First-principles data

Formula	Space group	Case	Theory	Remark	Result
Ta2Nb2CrN5	I4mm	(110) surface, 4.3 Å film	HSE	not the ground state	largest atomic spin magnetic moment 3.081 μ_B
Fe2Al3Si	Fd-3m	Cu substituting for Al, 1 in 12	HSE	-	substitution energy 0.74 eV
CaBi2S4	R-3m	2D sheet, 2L	SevenNet-0+D3(BJ) (machine-learned potential)	-	cleavage energy 0.34 J m⁻²
SrNbIr (100)	P4/nmm	film thickness 6.8 Å	MS-PBEl	doubtful: it includes the strain energy of another functional's geometry	γ_surf 1.36 J m⁻²
Sn3SiSeO7	C2	-	HSE	-	me* 0.27 m_0
LiCrGe2O6	C2/c	-	GGA-PBEsol	-	calculated bandgap 1.51 eV
GaAl3N2P2	Cm	-	PET-OMAD-S (machine-learned potential)	-	atomic volume 15.0 Å3/atom
Ga4Al4As6BiSb	Pm	-	GFN1-xTB (tight binding)	-	atomic volume 25.0 Å3/atom
VTe5	-	2D sheet	r²SCAN	-	average DOS within approximately ±0.4 eV of the Fermi level 0.304 states/eV per atom; spin polarisation of the electronic states near the Fermi level 47.88 %; largest atomic spin magnetic moment 1.659 μ_B
NbMo5	C2/m	-	HSE	doubtful: it includes the strain energy of another functional's geometry	ΔEf -0.06 eV/atom
CrFe2Rh	I4/mmm	-	r2SCAN-L	doubtful	average DOS within approximately ±0.2 eV of the Fermi level 0.977 states/eV per atom; average electron speed at the Fermi level 3.106 10⁵ m/s; spin polarisation of the electronic states near the Fermi level -34.54 %; largest atomic spin magnetic moment 2.471 μ_B
Ba2ZnAl7	P-4m2	Sr on the Ba site, 1 in every 8 substituted	HSE	-	average DOS within approximately ±0.4 eV of the Fermi level 0.242 states/eV per atom
ThCrS3 (001)	Pnma	film thickness 5.8 Å	r²SCAN	not the ground state	electron affinity (EA) 3.97 eV
Fe2Co3 (0001)	R-3m	film thickness 12.1 Å	WC	doubtful: it includes the strain energy of another functional's geometry	γ_surf 2.97 J m⁻²
Ir3Ni4	I4/mmm	neutral Ir vacancy (next to 8 Ir and 4 Ni), 35-atom cell	GGA-PBEsol	-	average outward displacement of the defect's nearest neighbors -0.048 angstrom; greatest distance moved by any host atom 0.079 angstrom
Ge4C	-	thin (11-20)-oriented layer, approximately 7 Å thick, {110} in cubic notation	DFT-LDA	-	work function Φ 4.52 eV
ScIn2GaO6	R3	-	SevenNet-0 (machine-learned potential)	-	atomic volume 12.1 Å3/atom
BaAu3Si	I4mm	neutral C interstitial, 25-atom supercell	r²SCAN	-	greatest distance moved by any host atom 0.357 angstrom
Sr2CaPd4Sb3	P-4m2	neutral Pd vacancy defect (site 3 of 3), 30-atom host supercell, chemical potentials taken from the elemental phases	r2SCAN+SOC	doubtful: it includes the strain energy of another functional's geometry	E_form 0.85 eV
Pd2NiAu (110)	P4/mmm	film thickness 3.9 Å	GAM	-	total magnetic moment per atom 0.34 Bohr magnetons per atom
CaPtGe	Imm2	Al on the Pt site, 1 in every 8 substituted	r²SCAN	-	lattice parameter a 4.381 angstrom; unit-cell parameter b 7.233 angstrom; unit-cell edge length c 7.556 angstrom; average nearest-neighbor distance at the 3-coordinate dopant site 2.585 angstrom; relative change in mean atomic volume 0.910 %
Ti8Nb	I4/mmm	-	r²SCAN	-	calculated bandgap 0.00 eV
NaBC	P63/mmc	Sr substituting for Na, 12.5% Sr	SCAN	doubtful: the moment doesn't fit the electron count, so bands are partly filled on this k-mesh	net spin magnetisation per cell 0.870 μ_B; largest atomic spin magnetic moment 0.102 μ_B
chalcopyrite zinc germanium phosphide	I-42d	Se on the Zn site, 1 in every 8 substituted	HSE	doubtful: it includes the strain energy of another functional's geometry	substitution energy 3.13 eV
Co3Rh2NiAl6	Immm	-	r²SCAN	doubtful: it includes the strain energy of another functional's geometry	ΔE_mix vs. Immm Rh5NiAl6 and Immm Co5NiAl6 27.59 meV atom⁻¹
NiFe	-	thin (110)-oriented layer, thickness ≈ 10 Å, indexed as {110} in the underlying cubic cell, Mo substituted for the outermost Fe	r²SCAN	doubtful	total magnetic moment per atom 1.29 Bohr magnetons per atom
TiIr2In (110)	P4/mmm	film thickness 6.3 Å	r²SCAN	-	average DOS within approximately ±0.2 eV of the Fermi level 0.848 states/eV per atom
Cu2ZnSiS2Te2	Fmm2	As on the Te site, 1 in every 8 substituted	DFT-LDA	-	calculated HOMO-LUMO energy gap ΔEHL 0.000 eV
MgNi2Ga	P4/mmm	-	MACE-MPA-0 (machine-learned potential)	-	minimum optical phonon frequency ω_min at the Γ point (imaginary modes negative) 139.3 cm-1
Nb2Ru3In	P4/mmm	-	r²SCAN	-	atomic volume 16.0 Å3/atom
TiRu4Ge3	Pmmm	-	DFT-LDA	-	average DOS within approximately ±0.4 eV of the Fermi level 0.239 states/eV per atom
Sn4Se5	I4/m	-	HSE	doubtful: it includes the strain energy of another functional's geometry	ΔEf -0.34 eV/atom